DFT results

Q: What does HISS give for cubic BaAuGa (P2$_1$3)?
A: The density of states within about 0.4 eV of the Fermi level is 0.286 states/eV per atom.

Q: What does HSE06 give for the (100) surface of BaCuPS4 (I-4) (16.9 Å film)?
A: The mean distance to the nearest neighbour is 2.231 Å, the distance between the film's outermost nuclei is 15.40 Å and the shortest distance between two atoms is 2.005 Å.